## disodium hydrogen phosphite in P21/c, no. 14
DFT (r2SCAN) results
rms displacement at 298 K (Na, a): 0.133 Å
rms displacement at 298 K (Na, b): 0.131 Å
rms displacement at 298 K (Na, c): 0.123 Å
rms displacement at 298 K (H, a): 0.175 Å
rms displacement at 298 K (H, b): 0.149 Å
rms displacement at 298 K (H, c): 0.185 Å